Simulation summary

Crystal; Space group; Case; Theory; Result
Y2TaNbO8; Pnc2; -; LDA; calculated energy band gap 2.89 eV
Co2PtNi2; No. 166; -; PET-OMat-S (machine-learned potential); lowest ω_opt(Γ) (< 0 if imaginary) 69.20 cm-1
W6Mo; No. 148; -; PBE; cell volume per atom 16.1 Å³ per atom
SbTe3; No. 160; at 8 GPa; PBEsol; calculated energy band gap 0.00 eV